Simulation summary

Y4MgS7 [Cm, monoclinic] by r2SCAN shifted to the HSE06 gap -> refractive index extrapolated to infinite wavelength 2.47, electronic dielectric constant 6.08, index of refraction n for 589 nm light 2.62, long-wavelength birefringence 0.084, birefringence at 589 nm 0.102, energy at which direct absorption first reaches 1 per micrometre 2.83 eV
Ce6TiSi2S14 [P3] by r2SCAN shifted to the HSE06 gap -> refractive index extrapolated to infinite wavelength 2.70, electronic dielectric constant 7.31, index of refraction n for 589 nm light 2.57, long-wavelength birefringence 0.073, birefringence at 589 nm 0.110, energy at which direct absorption first reaches 1 per micrometre 1.24 eV
In2GeTe [I-42d, tetragonal] by r2SCAN+rVV10 shifted to the HSE06 gap -> refractive index extrapolated to infinite wavelength 3.62, electronic dielectric constant 13.1, index of refraction n for 589 nm light 4.65, long-wavelength birefringence 0.019, birefringence at 589 nm 0.156, energy at which direct absorption first reaches 1 per micrometre 0.61 eV
TaO2I [Cmcm] by r2SCAN+rVV10 shifted to the HSE06 gap -> refractive index extrapolated to infinite wavelength 2.46, electronic dielectric constant 6.03, index of refraction n for 589 nm light 2.93, long-wavelength birefringence 0.010, birefringence at 589 nm 0.294, energy at which direct absorption first reaches 1 per micrometre 2.02 eV
C10H7Br3N2O [P-1] by r2SCAN+rVV10 shifted to the HSE06 gap -> refractive index extrapolated to infinite wavelength 1.96, electronic dielectric constant 3.82, index of refraction n for 589 nm light 2.07, long-wavelength birefringence 0.466, birefringence at 589 nm 0.597, Abbe coefficient 9.3
NaCuHfS3 [Cmcm, orthorhombic] by r2SCAN shifted to the HSE06 gap -> refractive index extrapolated to infinite wavelength 2.65, electronic dielectric constant 7.03, index of refraction n for 589 nm light 2.92, long-wavelength birefringence 0.332, birefringence at 589 nm 0.342, energy at which direct absorption first reaches 1 per micrometre 1.65 eV
C4H8B8N2 [C2/c, monoclinic] by r2SCAN+rVV10 shifted to the HSE06 gap -> refractive index extrapolated to infinite wavelength 1.81, electronic dielectric constant 3.26, index of refraction n for 589 nm light 1.84, long-wavelength birefringence 0.298, birefringence at 589 nm 0.329, Abbe coefficient 32
CrTa2O6 [C2/m] by r2SCAN+U shifted to the HSE06 gap -> refractive index extrapolated to infinite wavelength 2.09, electronic dielectric constant 4.36, index of refraction n for 589 nm light 2.16, long-wavelength birefringence 0.222, birefringence at 589 nm 0.293, Abbe coefficient 16
BaAl2Cl8 [P2/c, monoclinic] by r2SCAN+rVV10 shifted to the HSE06 gap -> refractive index extrapolated to infinite wavelength 1.64, electronic dielectric constant 2.69, index of refraction n for 589 nm light 1.66, long-wavelength birefringence 0.004, birefringence at 589 nm 0.005, Abbe coefficient 50
SrSbS2F [P-1, triclinic] by r2SCAN+rVV10 shifted to the HSE06 gap -> refractive index extrapolated to infinite wavelength 2.50, electronic dielectric constant 6.26, index of refraction n for 589 nm light 2.87, long-wavelength birefringence 0.382, birefringence at 589 nm 0.720, energy at which direct absorption first reaches 1 per micrometre 2.32 eV
LuSeI [Pmmn, orthorhombic] by r2SCAN+rVV10 shifted to the HSE06 gap -> refractive index extrapolated to infinite wavelength 2.30, electronic dielectric constant 5.30, index of refraction n for 589 nm light 2.43, long-wavelength birefringence 0.100, birefringence at 589 nm 0.138, Abbe coefficient 13
KSb3O4Cl2 [Amm2, orthorhombic] by r2SCAN shifted to the HSE06 gap -> refractive index extrapolated to infinite wavelength 2.16, electronic dielectric constant 4.66, index of refraction n for 589 nm light 2.25, long-wavelength birefringence 0.155, birefringence at 589 nm 0.170, Abbe coefficient 17
SrErInBr6 [P-31c, trigonal] by r2SCAN+rVV10 shifted to the HSE06 gap -> refractive index extrapolated to infinite wavelength 1.89, electronic dielectric constant 3.57, index of refraction n for 589 nm light 1.95, long-wavelength birefringence 0.020, birefringence at 589 nm 0.020, Abbe coefficient 19
HgSnBrCl [Pm, monoclinic] by r2SCAN+rVV10 shifted to the HSE06 gap -> refractive index extrapolated to infinite wavelength 2.64, electronic dielectric constant 6.95, index of refraction n for 589 nm light 3.17, long-wavelength birefringence 0.439, birefringence at 589 nm 0.989, energy at which direct absorption first reaches 1 per micrometre 2.03 eV
Rb3FeF6 [Fm-3m, cubic] by r2SCAN+U shifted to the HSE06 gap -> refractive index extrapolated to infinite wavelength 1.45, electronic dielectric constant 2.11, index of refraction n for 589 nm light 1.46, Abbe coefficient 66, energy at which direct absorption first reaches 1 per micrometre 6.45 eV, calculated energy difference ΔE (absorption onset minus band gap) 1.05 eV
Ag2HgICl3 [Cm, monoclinic] by r2SCAN+rVV10 shifted to the HSE06 gap -> refractive index extrapolated to infinite wavelength 2.18, electronic dielectric constant 4.74, index of refraction n for 589 nm light 2.30, long-wavelength birefringence 0.263, birefringence at 589 nm 0.342, energy at which direct absorption first reaches 1 per micrometre 2.72 eV
RbBa2LaTe4 [P2/m] by r2SCAN+rVV10 shifted to the HSE06 gap -> refractive index extrapolated to infinite wavelength 2.43, electronic dielectric constant 5.92, index of refraction n for 589 nm light 2.76, long-wavelength birefringence 0.106, birefringence at 589 nm 0.225, energy at which direct absorption first reaches 1 per micrometre 2.38 eV
Cs2Mg3H8 [C2/m, monoclinic] by r2SCAN shifted to the HSE06 gap -> refractive index extrapolated to infinite wavelength 1.75, electronic dielectric constant 3.07, index of refraction n for 589 nm light 1.80, long-wavelength birefringence 0.024, birefringence at 589 nm 0.029, Abbe coefficient 22
K6U5O15(AsO4)2 [P21/c, monoclinic] by r2SCAN shifted to the HSE06 gap -> refractive index extrapolated to infinite wavelength 1.82, electronic dielectric constant 3.32, index of refraction n for 589 nm light 1.86, long-wavelength birefringence 0.078, birefringence at 589 nm 0.059, Abbe coefficient 26
Na4MnCl6F [I-4m2, tetragonal] by r2SCAN+U+rVV10 shifted to the HSE06 gap -> refractive index extrapolated to infinite wavelength 1.70, electronic dielectric constant 2.90, index of refraction n for 589 nm light 1.84, long-wavelength birefringence 0.140, birefringence at 589 nm 0.341, energy at which direct absorption first reaches 1 per micrometre 1.69 eV
Tl3Cr2Cl9 [P63/mmc, hexagonal] by r2SCAN+U+rVV10 shifted to the HSE06 gap -> refractive index extrapolated to infinite wavelength 2.04, electronic dielectric constant 4.17, index of refraction n for 589 nm light 2.11, long-wavelength birefringence 0.025, birefringence at 589 nm 0.032, Abbe coefficient 22
Sr2MnO3F [P4/nmm, tetragonal] by r2SCAN+U shifted to the HSE06 gap -> refractive index extrapolated to infinite wavelength 1.88, electronic dielectric constant 3.54, index of refraction n for 589 nm light 1.93, long-wavelength birefringence 0.116, birefringence at 589 nm 0.141, Abbe coefficient 26
CaZn(SO4)2 [P-3] by r2SCAN shifted to the HSE06 gap -> refractive index extrapolated to infinite wavelength 1.65, electronic dielectric constant 2.72, index of refraction n for 589 nm light 1.66, long-wavelength birefringence 0.011, birefringence at 589 nm 0.011, Abbe coefficient 76
C13H12AgN3S2 [P-1] by r2SCAN+rVV10 shifted to the HSE06 gap -> refractive index extrapolated to infinite wavelength 1.86, electronic dielectric constant 3.47, index of refraction n for 589 nm light 1.92, long-wavelength birefringence 0.138, birefringence at 589 nm 0.152, Abbe coefficient 22
HfVSi2O7 [C2, monoclinic] by r2SCAN+U shifted to the HSE06 gap -> refractive index extrapolated to infinite wavelength 1.79, electronic dielectric constant 3.21, index of refraction n for 589 nm light 1.82, long-wavelength birefringence 0.050, birefringence at 589 nm 0.056, Abbe coefficient 43
TlBi3O4Br2 [Amm2, orthorhombic] by r2SCAN shifted to the HSE06 gap + spin-orbit coupling -> refractive index extrapolated to infinite wavelength 2.40, electronic dielectric constant 5.76, index of refraction n for 589 nm light 2.57, long-wavelength birefringence 0.171, birefringence at 589 nm 0.210, energy at which direct absorption first reaches 1 per micrometre 2.61 eV
CaP2N4 [Cc] by r2SCAN shifted to the HSE06 gap -> refractive index extrapolated to infinite wavelength 2.01, electronic dielectric constant 4.03, index of refraction n for 589 nm light 2.04, long-wavelength birefringence 0.068, birefringence at 589 nm 0.073, Abbe coefficient 42
CuHg(SeO3)2 [P21/c] by r2SCAN shifted to the HSE06 gap -> refractive index extrapolated to infinite wavelength 1.92, electronic dielectric constant 3.67, index of refraction n for 589 nm light 1.96, long-wavelength birefringence 0.102, birefringence at 589 nm 0.112, Abbe coefficient 29
KLiPbCl6 [P312, trigonal] by r2SCAN+rVV10 shifted to the HSE06 gap -> refractive index extrapolated to infinite wavelength 1.81, electronic dielectric constant 3.29, index of refraction n for 589 nm light 1.90, long-wavelength birefringence 0.043, birefringence at 589 nm 0.071, Abbe coefficient 9.6
K2CrCl3F [Immm, orthorhombic] by r2SCAN+U shifted to the HSE06 gap -> refractive index extrapolated to infinite wavelength 1.63, electronic dielectric constant 2.67, index of refraction n for 589 nm light 1.67, long-wavelength birefringence 0.150, birefringence at 589 nm 0.205, Abbe coefficient 20
Ca2Bi2O2Se3 [C2/m, monoclinic] by r2SCAN shifted to the HSE06 gap -> refractive index extrapolated to infinite wavelength 3.15, electronic dielectric constant 9.92, index of refraction n for 589 nm light 4.07, long-wavelength birefringence 1.105, birefringence at 589 nm 2.093, energy at which direct absorption first reaches 1 per micrometre 1.65 eV
Er3NiGaS7 [P63, hexagonal] by r2SCAN shifted to the HSE06 gap -> refractive index extrapolated to infinite wavelength 2.50, electronic dielectric constant 6.25, index of refraction n for 589 nm light 2.63, long-wavelength birefringence 0.050, birefringence at 589 nm 0.080, Abbe coefficient 13